Calculated properties

According to r2SCAN, Zr at the coincidence-lattice interface between Ir(111) and Si-terminated 3C-SiC(111) (minimum-energy site, areal solute density 1/0.77 nm⁻², commensurate 4:3 surface cells, θ = 30°, ε(SiC) = 1.9%, 1.9%) (remark: an idealized interface, with no sites tried inside the SiC) has a shortest Zr-C distance from the solute of 2.48 Å, a shortest Zr-Ir distance from the solute of 2.70 Å, a shortest Zr-Si distance from the solute of 2.84 Å, a Bader charge of the Zr solute of 1.84 e, a Hirshfeld magnetic moment of the Zr solute of 0.00 μB and a Voronoi volume of the Zr solute of 15.2 Å³.